Computed values

| crystal | symmetry | system | functional | remark | result |
|---|---|---|---|---|---|
| FeRhCu | P4/nmm | on the lattice of FeRhPd | PBEsol+DMFT | - | largest lasting moment of a d shell in the paramagnet 2.466 μB; largest instantaneous moment of a d shell 2.736 μB |
| NbRu5Al4 | P4/mmm | at 3 GPa | LDA | - | calculated band gap 0.0 eV |
| PtCuGaAl | F-43m | - | HSE06 | without LO-TO splitting | highest zone-center phonon frequency 255 cm-1 |
| MgCoIrSn | F-43m | on the lattice of MgRuIrSn | LDA | - | density of states within about 0.2 eV of the Fermi level 0.557 states/eV per atom; mean Fermi velocity 3.305 10⁵ m/s; spin polarisation near the Fermi level 24.43 %; largest spin moment on one atom 0.241 μB |